WMoSeTe₂S [P3m1] by DFT (PBEsol) (remark: doubtful: it includes the strain energy of another functional's geometry) -> mixing enthalpy with respect to P3m1 WMoSeTe₃ and P3m1 WMoSeS₃ 44.78 meV/atom